Within r2SCAN, CaMgAg4Al2 (R-3m) is found to have an electric field gradient V_zz at Ca of -0.70 ×10²¹ V/m², an EFG asymmetry parameter η at the Ca site of 0.00, a Ca NQCC (absolute value) of 0.695 MHz, a highest Ca NQR frequency of 0.149 MHz, an electric field gradient V_zz at Mg of -0.01 ×10²¹ V/m² and an electric field gradient V_zz at Al of 1.43 ×10²¹ V/m².
Ni2BeSi2 (No. 164) was studied in r2SCAN, where its formation energy equals -0.5 eV per atom.
Within r2SCAN, Mn5Al2SiB2 (P4/mbm) is found to have a mean Bader basin volume V_Bader of Mn of 12.0 Å^3, a mean Bader basin volume V_Bader of Al of 6.9 Å^3, a mean Bader basin volume V_Bader of Si of 12.9 Å^3 and a mean Bader basin volume V_Bader of B of 10.2 Å^3.
Within r2SCAN shifted to the HSE06 gap, LiCuZrSeS2 (No. 63) is found to have a zero-frequency electronic refractive index of 3.00, an ion-clamped dielectric constant of 8.98, a 589 nm refractive index of 3.54, a static electronic birefringence of 0.471, a refractive-index anisotropy at 589 nm of 1.293 and a direct absorption edge (α = 1 μm⁻¹) of 0.95 eV.
Ba2YO4 (No. 139) was studied in r2SCAN, where its reflectance at 450 nm equals 5 %, its reflectance at 550 nm equals 12 %, its reflectance at 633 nm equals 34 % and its reflectance at 650 nm equals 34 %.
Within r2SCAN, MgIrGa4 (No. 12) is found to have an unscreened Drude plasma energy of 4.84 eV, a lowest of the three principal unscreened plasma energies of 3.00 eV, a first (lowest) plasmon energy of 15.13 eV, a total solar absorptance of an opaque surface of 38 %, a fraction of daylight transmitted by a 10-nm-thick film of 19 % and a width of the hyperbolic region of 0.00 eV.
Ca2CrO4 (No. 33) was studied in HSE06, where its largest sphere-integrated Cr moment magnitude equals 1.56 μ_B.
Within r2SCAN, LaNi4Ir (No. 65) is found to have a total magnetic moment per atom of 0.3 μ_B/atom.
Sc2GeSe (No. 166) was studied in r2SCAN, where its reflectance at 450 nm equals 38 %, its reflectance at 550 nm equals 40 %, its reflectance at 633 nm equals 44 % and its reflectance at 650 nm equals 45 %.
Within r2SCAN, Ni2PdPt2 (No. 12) is found to have a mean atoms-in-molecules (AIM) charge on Ni of 0.40 e, a mean atoms-in-molecules (AIM) charge on Pd of -0.04 e and a mean atoms-in-molecules (AIM) charge on Pt of -0.38 e.
Within r2SCAN, Ti6AgSn (No. 187) is found to have a number of 3d electrons per titanium atom in filled states of 3.0, a band center ε_3d − E_F of occupied Ti states of -1.26 eV, a number of 4d electrons per silver atom in filled states of 9.7, a band center ε_4d − E_F of occupied Ag states of -5.27 eV, a number of 5s electrons per tin atom in filled states of 1.4 and a band center ε_5s − E_F of occupied Sn states of -8.31 eV.
FeP2O7 (No. 14) was studied in r2SCAN+U, where its electric field gradient V_zz at Fe equals 1.05 ×10²¹ V/m² and its EFG asymmetry parameter η at the Fe site equals 0.39.
CaMg2Zn6 (No. 71) was studied in r2SCAN, where its real part of the dielectric function at 633 nm equals -19 and its imaginary part of the dielectric function at 633 nm equals 23.
TiV2S6 (No. 12) was studied in r2SCAN+rVV10, where its resistivity–mean free path product along the worst axis equals 703 ×10⁻¹⁶ Ω m² and its degree of transport spin polarisation equals 15 %.
Ag4Br3Cl2 (No. 15) was studied in r2SCAN+rVV10, where its D(E_F) equals 0.78 per eV per atom.
Within HSE06, GdYbAgS3 (C2/m) is found to have a calculated E_gap of 0.8 eV.